Crystal & Symmetry & System & Functional & Remark & Total magnetization for charge state q = 0 [Bohr magnetons] \\
\hline
monoclinic hafnium oxide & P2$_{1}$/c & Lu at the Hf position paired with Lu at the Hf position & HSE & the host may rearrange around Lu_Hf–Lu_Hf(0) & 0 \\